Calculated properties

Task: estimate the DFT (LDA) result for the (110) surface plane of cubic Ru2ScTa (space group Fm-3m) (d_slab = 4.4 Å).
Answer: work function φ 3.96 eV